We ran PBEsol on a thin (100)-oriented layer of BaRhPdSb2 (about 9 Å thick (on the ordered crystal's own axes), with Ni for the outermost Rh) (remark: doubtful) and found that its near-Fermi-level density of states (DOS, window half-width ≈ 0.2 eV) is 0.612 states/eV per atom.
When MgNiSn2 [Cmmm] is calculated with LDA, the near-Fermi-level density of states (DOS, window half-width ≈ 0.2 eV) is 0.344 states/eV per atom and the ⟨vF⟩ is 7.085 10⁵ m/s.
We ran LDA on the NbCr (110) surface [Pm-3m] (6.5 Å film) and found that its near-Fermi-level density of states (DOS, window half-width ≈ 0.2 eV) is 1.385 states/eV per atom, its spin polarisation of the electronic states near the Fermi level is 3.11 % and its largest atomic spin magnetic moment is 1.553 μ_B.
We ran vdW-DF-cx on the TaWSi (010) surface [Ima2] (6.0 Å film) and found that its near-Fermi-level density of states (DOS, window half-width ≈ 0.2 eV) is 0.869 states/eV per atom.
When MgPtIn [I4mm] is calculated with LDA, the near-Fermi-level density of states (DOS, window half-width ≈ 0.2 eV) is 0.299 states/eV per atom and the ⟨vF⟩ is 8.703 10⁵ m/s.
When a (101) film of Pt4AgCu5 (about 8 Å thick ({501} on the underlying tetragonal axes), with Ni for the outermost Cu) is calculated with r2SCAN, the near-Fermi-level density of states (DOS, window half-width ≈ 0.2 eV) is 0.715 states/eV per atom, the spin polarisation of the electronic states near the Fermi level is -9.46 % and the largest atomic spin magnetic moment is 1.049 μ_B.
When the (001) surface of TiW2 [I4/mmm] (19.0 Å film) is calculated with MVS, the near-Fermi-level density of states (DOS, window half-width ≈ 0.2 eV) is 0.920 states/eV per atom.
When a thin (110)-oriented layer of Co3Pt2Al (about 8 Å thick ({110} on the underlying tetragonal axes), with Mn for the outermost Al) is calculated with HSE06 (remark: doubtful), the near-Fermi-level density of states (DOS, window half-width ≈ 0.2 eV) is 0.336 states/eV per atom.
We ran HSE06 on a thin (001)-oriented layer of Fe4Al3 (about 10 Å thick ({100} on the underlying cubic axes), with Ga for the outermost Al) and found that its near-Fermi-level density of states (DOS, window half-width ≈ 0.2 eV) is 0.260 states/eV per atom, its spin polarisation of the electronic states near the Fermi level is -26.12 % and its largest atomic spin magnetic moment is 2.811 μ_B.
When the dimagnesium silicide (010) surface [Pnma] (4.2 Å film) is calculated with PBEsol, the near-Fermi-level density of states (DOS, window half-width ≈ 0.2 eV) is 0.101 states/eV per atom.
We ran HSE06+D3(BJ) on a sheet of NbSn3S8 [C2/m] (2 layers) (remark: doubtful: the cells may differ in a second way, such as a distortion that only some of them made, so their differences needn't come from the stated change) and found that its near-Fermi-level density of states (DOS, window half-width ≈ 0.2 eV) is 0.133 states/eV per atom.
When the MnFe2PtNi2 (110) surface [P4mm] (7.4 Å film) is calculated with HSE06 (remark: not the ground state; doubtful: the cells may be in different spin or electronic states, so their differences needn't come from the stated change), the near-Fermi-level density of states (DOS, window half-width ≈ 0.2 eV) is 0.285 states/eV per atom, the spin polarisation of the electronic states near the Fermi level is -33.31 % and the largest atomic spin magnetic moment is 4.401 μ_B.